InPS₄ (C2, no. 5), Si_P, biaxial ε_∥ = +0.75% on (100), doping level 1/5 by r2SCAN+D3(BJ) (remark: doubtful: the moment doesn't fit the electron count, so bands are partly filled on this k-mesh) -> net spin magnetisation per cell 0.567 μB, largest single-site spin moment (m_max) 0.059 μB
B27 titanium monosilicide, (001)-oriented surface, 7.4 Å thin film by GGA-PBE -> E_surf 2.44 J/m2
HfSSe (P3m1, no. 156), sheet, 2 monolayers by optB88-vdW -> cleaving energy 0.37 J/m2
Al₂NP (P3m1, no. 156) by PET-OMat-S (machine-learned potential) -> Hill shear modulus 58.80 GPa, VRH Young's modulus 150.4 GPa, c11 182.3 GPa, c12 61.67 GPa, c13 76.59 GPa, c33 239.6 GPa
titanium nitride, (001)-oriented surface, 10.5 Å thin film by GGA-PBE -> vacuum work function 2.86 eV [measured: TiN (Fm-3m): work function = 3.75 eV]
B₃N₂P (Cm, no. 8), (010)-oriented surface, 5.3 Å thin film by GGA-PBE -> average DOS within approximately ±0.2 eV of the Fermi level 0.050 states/eV per atom
BiGaNi₂ (Pmn2₁, no. 31), (100)-oriented surface, 4.0 Å thin film by DFT-LDA (remark: doubtful: it includes the strain energy of another functional's geometry) -> E_surf 1.36 J/m2
zinc-blende GaSb (F-43m), Sn substituting for Sb, 1 in 16 by DFT-LDA (remark: doubtful) -> net spin magnetisation per cell 0.000 μB, largest single-site spin moment (m_max) 0.000 μB
ordered CoP₀.₅As₀.₅ (Pmn2₁, no. 31) by GGA-PBE -> average DOS within approximately ±0.2 eV of the Fermi level 0.537 states/eV per atom
ordered Ga₀.₇₅Al₀.₂₅As (Pm, no. 6) by GGA-PBEsol -> enthalpy of formation -0.33 eV per atom
Al₂Ga₂SiO₈ (C2/m, no. 12), (001)-oriented surface, 7.5 Å thin film by GGA-PBEsol (remark: doubtful: it includes the strain energy of another functional's geometry) -> E_surf 1.85 J/m2
magnesium metasilicate perovskite, (001)-oriented surface, 4.8 Å thin film by SevenNet-0+D3(BJ) (machine-learned potential) -> E_surf 1.62 J/m2
ordered Ge₀.₅Si₀.₅O₂ (P4̄2₁m, no. 113), (100)-oriented surface, 6.5 Å thin film by GGA-PBE -> E_surf 0.81 J/m2
cobalt(II,III) oxide (Fd3̄m, no. 227), neutral Hᵢ, 28-atom supercell by GGA-PBE (remark: doubtful) -> net spin magnetisation per cell 1 μB, largest single-site spin moment (m_max) 2.223 μB
aluminum antimonide (I4̄m2, no. 119), neutral v_Sb, biaxial ε_∥ = +1.6% on (001), 54 atoms/cell by r2SCAN+rVV10 (remark: doubtful: the moment doesn't fit the electron count, so bands are partly filled on this k-mesh) -> net spin magnetisation per cell 0.750 μB, largest single-site spin moment (m_max) 0.057 μB
ordered CuHg₀.₅Zn₀.₅ (Pmmm, no. 47) by GGA-PBE -> average DOS within approximately ±0.2 eV of the Fermi level 0.243 states/eV per atom, average band velocity magnitude at E_F 11.89 10⁵ m/s